DFT results

Ga3AlAs4 (R3m, No. 160), neutral Ga_Al defect (site 2 of 2), supercell of 48 atoms | r2SCAN | mean outward shift of the defect site's first shell of neighbours: 0.001 Å | largest shift of a host atom: 0.002 Å
CuSiO3 (Pmma, No. 51), C_O defect (2-fold site), sublattice concentration 1/24 | r2SCAN+rVV10 (remark: not the ground state) | substitution energy: 7.44 eV
CaI2, Se_I defect in a sheet, sublattice concentration 1/24 | r2SCAN | net spin moment of the cell: 1 μB | largest spin moment on one atom: 0.662 μB
Ru3CoNi2Al6 (Amm2), neutral Co-on-Al antisite (next to 6 Al, 4 Ni and 4 Ru), 24-atom cell, from the pure elements | HSE06 (remark: doubtful: it includes the strain energy of another functional's geometry) | formation energy: 1.49 eV
MgScAu2 (P63/mmc), neutral Au vacancy, 32-atom cell | HSE06 | density of states within about 0.4 eV of the Fermi level: 0.456 states/eV per atom
Ba3WO6 (C2/m, No. 12) | PBEsol | hole mass (harmonic mean over directions): 1.786 m_e | shear modulus (Hill average): 23.75 GPa | Young's modulus (Hill average): 66.03 GPa | Poisson's ratio (Hill average): 0.390 | longitudinal speed of sound in a polycrystal: 4.361 km/s
CdHg4Se2Te3 (R3m, No. 160) | PBEsol | elastic constant C44: 12.03 GPa | Poisson's ratio (Hill average): 0.360 | longitudinal speed of sound in a polycrystal: 2.898 km/s | transverse speed of sound in a polycrystal: 1.354 km/s | elastic Debye temperature: 142.6 K
Na2MnSnSe4 (P-4, No. 81), neutral Na_Mn defect, 32-atom supercell, referenced to the pure elements | r2SCAN | formation energy: 0.57 eV
Ba3NiSb2O9 (P-3m1, No. 164) | WC | largest spin moment on one atom: 1.589 μB
Pt2Cu5Ge (Pbam), (100) surface, 7.9 Å film | HSE06 (remark: doubtful: it includes the strain energy of another functional's geometry) | surface energy: 1.53 J/m2
InAuAs2 (010) surface (C2/m, No. 12), 3.7-Å-thick slab | r2SCAN | calculated smallest direct gap: 0.356 eV
Hf3RhCu2, (110) slab, ~9 Å thick ({110} of the parent cubic lattice), outermost Cu replaced by Au | rev-vdW-DF2 | density of states within about 0.2 eV of the Fermi level: 0.869 states/eV per atom
BaCoTaO5 (010) surface (C2/c, No. 15), 9.5-Å-thick slab | HSE06 | electron affinity: 3.68 eV
BaZn2Sb2 (P-3m1), (10-11) surface, 10.5 Å film | HSE12s | calculated smallest direct gap: 1.063 eV
Ta10W (C2/m, No. 12) | PBEsol (remark: without LO-TO splitting) | highest zone-center phonon: 169 cm-1
AlB2PAs2 (Imm2), (100) surface, 5.3 Å film | WC | work function: 5.33 eV